Calculated properties

Formula, System, Functional, Remark, "log10 D_eff [cm²/s] (T = 100 °C, EF = CBM, trapping at q = 0)", "log10 D_eff [cm²/s] (T = 200 °C, EF = CBM, trapping at q = 0)", "log10 D_eff [cm²/s] (T = 300 °C, EF = CBM, trapping at q = 0)", "log10 D_eff [cm²/s] (T = 400 °C, EF = CBM, trapping at q = 0)"
vacant O site in low-density amorphous InGaZnO4 (mass density 5.53 g/cm³), independent structural model 5 with 168 atoms, r2SCAN + transition-state theory, a learned potential made the glass; not checked against measurements; corrected for the glass's own relaxation, -20.1, -16.2, -13.6, -11.8